DFT results

formula & method & remark & reaction energy (each species adsorbed separately) [eV] \\
\hline
cleavage of hydrogen from surface-bound CH$_3$CH(CH$_3$)NCCH$_2$, with CH$_3$C(CH$_3$)NCCH$_2$ and H both staying adsorbed, on NiSi$_2$(111) terminated by silicon & optB88-vdW//rev-vdW-DF2 & not checked against measurements & 0.50 \\